First-principles data

Compound, Case, Functional, Remark, Decadic logarithm of the rate coefficient in s⁻¹ for reaction out of the adsorbed state at 250 °C
amorphous SiO2 with 4.1 OH per 100 Å² of surface, "reaction [C2H3O2]* + Ta(NMe2)5 → NMe2* + [C2H3O2]Ta(NMe2)4 (Ta(NMe2)5 = pentakis(dimethylamido)tantalum) at a full inhibitor layer of acetic acid (bound by AcOH + OH* → C2H3O2* + H2O; 3.4 per nm²), less one molecule per cell,, 1.45 nm² slab cell, gas phase at 10 Pa", transition-state theory on ωB97M-V//r²SCAN+rVV10, not checked against measurements; an unconfirmed saddle; one patch of a glass that a learned potential made; the slab has a lower form; with estimated vibrations, 0.7